Calculated properties

Formula	System	Theory	Remark	Result
InGaZnO₄ with an amorphous structure	O atom (neighbours Zn at 1.89 Å (which has 4 O), In at 2.14 Å (6 O), Zn at 2.20 Å (5 O), In at 2.21 Å (6 O)), defect-free, melt-quenched sample 3	HSE06 ΔSCF on r2SCAN geometries	not checked against measurements; a learned potential made the glass	core-level O 1s binding-energy shift (relative to its element's mean in the defect-free film) -0.70 eV
α-cristobalite SiO2(101) with 4.9 single silanols per nm²	etch step (*O)3SiCl + HF(g) + H2O(g) → (*O)2SiClF + *OH + H2O(g) (HF breaking the Si-O back bond, with H2O as the proton's relay), 1.63 nm² cell	HSE06-D3(BJ)//r2SCAN+rVV10 with a ωB97M-V cluster correction	r2SCAN+rVV10 missed its lab check on barriers; a better way to the gas may need less; a higher saddle may lie on the way; a lower path may exist	overall barrier (largest rise from any state to a later one, desorption included) 1.60 eV